Calculated properties

With DFT-HSE06, we obtain for Fe on C's site in C in Fd-3m (charge -1, spin 1/2, about C3v symmetry, nucleus: C with 3 C at 1.49 Å and 1 Fe at 1.75 Å, 1.75 Å from the atom with the most spin) an isotropic ¹³C hyperfine coupling a of -5.68 MHz, an axial ¹³C hyperfine coupling b (A∥ = a + 2b) of 17.1 MHz, a net spin on the atom (in its Voronoi cell) of 0.124 electrons, a net s spin on the atom (in its PAW sphere) of 0.002 electrons and a net p spin on the atom (in its PAW sphere) of 0.078 electrons. Calculations on 1,5-COD adsorbate on Ir(100) (cod: 1,5-cyclooctadiene) with r2SCAN+rVV10//rev-vdW-DF2 (remark: the same calculation in rev-vdW-DF2 missed its lab check on binding energies) yield a harmonic free energy of adsorption at 10 Pa (200 °C) of -1.89 eV, a harmonic free energy of adsorption at 10 Pa (300 °C) of -1.59 eV and a harmonic free energy of adsorption at 10 Pa (400 °C) of -1.29 eV. With HISS, we obtain for O_i near the SiO2/Si3N4 interface (located 5.8 Å inside the amorphous SiO2 layer from interface 1, coordinated by 1 O + 1 Si at charge 0 and by 2 Si at charge -2) (remark: one site in one model; the defect moves or rebonds away from this site; its depth differs with its charge; the same calculation in HSE06 missed its lab check) a transition level above valence band of amorphous Si3N4 (0/-2) of 0.79 eV. With DFT-HSE06, we obtain for H_i at the Si3N4/GaN interface for both polarities of GaN (3.7 Å into GaN, measured from its Ga-face (0001) junction with Si3N4 (interface 1), N coordination 1 at defect charge +1, Ga coordination 2 at defect charge -1) (remark: one site in one model; its depth differs with its charge; this method missed its lab check) a transition level above valence band of GaN (+1/-1) of 2.83 eV, a transition level below conduction band of GaN (+1/-1) of 0.38 eV, a transition level above valence band of amorphous Si3N4 (+1/-1) of 2.28 eV and a transition level below conduction band of amorphous Si3N4 (+1/-1) of 2.17 eV. Calculations on the reaction Ni(acac)2* → Ni(acac)* + acac* on Al/Ni-terminated NiAl(110) precovered with 3.0 C2H5 per nm² (1.64 nm² cell, acac: acetylacetonate) with optB88-vdW//rev-vdW-DF2 (remark: the same calculation in rev-vdW-DF2 missed its lab check on clean surfaces' barriers; the path may rise further; only an estimate, as no saddle converged) yield an activation barrier from the adsorbed reactant of 0.37 eV and an energy of the transition state relative to the gas-phase reactant of -1.97 eV. With r2SCAN+rVV10, we obtain for the band of the Hf-O stretch of OH bonded to Hf (the higher in wavenumber of 2 such; one mode per cell) at the reacting site before the step Hf-O-H* + SiMe3(NMe2) → Hf-O-SiMe3* + HNMe2 (earlier: HfCl4 binds at O-H and loses Cl as HCl, then H2O replaces the grafted group's Cl with OH, releasing HCl (three times)) on α-cristobalite SiO2(101) surface with 4.9 single silanol groups per nm² (1.6 nm² per periodic cell) (remark: such values missed their lab check in r2SCAN+rVV10; less sure, as it couples to atoms that were held) a harmonic wavenumber of 698 cm-1 and a harmonic wavenumber with D in place of H of 679 cm-1. Calculations on the formation of RhCl* and Cl* from RhCl2* on the Al/Rh-terminated RhAl(110) slab with CH preadsorbed at a surface density of 7.9 nm⁻² (slab cell with a surface area of 1.01 nm²) with r2SCAN+rVV10//rev-vdW-DF2 (remark: the same calculation in rev-vdW-DF2 missed its lab check on clean surfaces' barriers; the barrier may be too high, as the path starts above the reactants' lowest state; the saddle has no imaginary mode on a rigid slab; the surface itself rearranges; the layer rearranges into a higher form than its reference, and a lower one may exist; the search may have missed a lower arrangement of the layer; the barrier may be too low, as DFT didn't follow the whole path) yield an energy of the transition state less that on the clean surface, both relative to the gas of 0.06 eV. Calculations on the first saddle point along the reaction coordinate for Ta–O cleavage by HF2⁻ in water (Ta2O5 modeled as a TaO(OH)2-OTaO(OH)2 cluster) (6 further explicit waters, etchant at 1 mol/L, a path on which the metal first binds the new group; at this point: Ta-F forms) with ωB97M-V/SMD//B3LYP-D4 yield a Ta-O Wiberg bond order (bond to the leaving group) of 0.75, an intrinsic atomic orbital charge on the central Ta of 1.93 e, an intrinsic atomic orbital charge on the leaving O of -0.81 e and a Ta-F Wiberg bond order (forming bond) of 0.05. Calculations on the reaction Cu(CH3CH(CH2)CH3)* + H* → Cu* + CH3CH(CH3)CH3* on Al/Cu-terminated η2-CuAl(001) (axes b < c < a) with r2SCAN+rVV10//rev-vdW-DF2 (remark: the same calculation in rev-vdW-DF2 missed its lab check; a lower minimum lies just before the saddle) yield an activation barrier from the separately adsorbed reactants of 1.09 eV. Calculations on an O atom (neighbours Ga at 1.88 Å (which has 4 O), In at 2.10 Å (6 O), In at 2.13 Å (4 O); 3.15 Å from the defect) at an O vacancy holding one H (charge -1; as H on metal; the missing O was bonded to 2 In and 2 Ga; nearest metals Ga at 2.3 Å, In at 2.3 Å, Ga at 2.5 Å, In at 2.7 Å and Ga at 2.8 Å) in amorphous In-Ga mixed oxide with a molar In-to-Ga ratio of 1:1 with DFT-r2SCAN (remark: such values missed their lab check; a learned potential made the glass; it may ionize in a larger cell; metals trap two of the electrons, and in HSE06 such forms are almost never as stable as charge +1) yield a quadrupole coupling C_Q of ¹⁷O of 4.27 MHz and a field-gradient asymmetry η of 0.59. Calculations on wurtzite CdS (P63mc) with Al on 1.39% of the Cd sites (2.8×10²⁰ cm⁻³) (periodic array of neutral dopants, at the undoped r2SCAN+rVV10 lattice, no spin-orbit coupling) with DFT-r2SCAN (remark: the same calculation in HSE06 missed its lab check) yield a Fermi level above the valence band edge of 2.328 eV, a rise of the absorption edge of 0.759 eV, an optical effective mass of the electrons of 0.305 m_e and a unscreened plasma energy of 1.12 eV. Calculations on the reaction cyclo[CH(O)CHCHCHCH]* → (Cp)* + O* on Rh(100) with harmonic transition-state theory on r2SCAN+rVV10//rev-vdW-DF2 (remark: the same calculation in rev-vdW-DF2 missed its lab check on barriers) yield a log10 of the forward rate constant in s⁻¹ (200 °C) of 5.8, a log10 of the forward rate constant in s⁻¹ (300 °C) of 7.1, a log10 of the forward rate constant in s⁻¹ (400 °C) of 8.1 and a log10 of the backward rate constant in s⁻¹ (300 °C, per site at unit coverages) of -2.4.